Calculated properties

formula & symmetry & case & theory & result \\
\hline
Ge2NBr & Pmn2_1 & with the lattice vectors of Ge2NCl & rev-vdW-DF2 & effective mass of electrons 0.29 mₑ \\
B3 ZnO & - & -4.5% (110) biaxial strain, out-of-plane dimension fixed & Tersoff (force field) & lowest zone-centre optic mode frequency (negative when imaginary) 698.9 cm^-1 \\
Cd2MgZnTe4 & Aem2 & - & DFT (PBE) & mass density 5.035 g/cm³; nearest-neighbor distance averaged over all atoms 2.761 Å; unit-cell edge length a 9.166 Å; lattice parameter b 9.140 Å; c 12.99 Å \\
YPdIn & F-43m & - & DFT (PBE) & mass density 6.892 g/cm³; nearest-neighbor distance averaged over all atoms 2.895 Å; unit-cell edge length a 6.686 Å; mean distance between the indium site and the 4 closest atoms 2.895 Å \\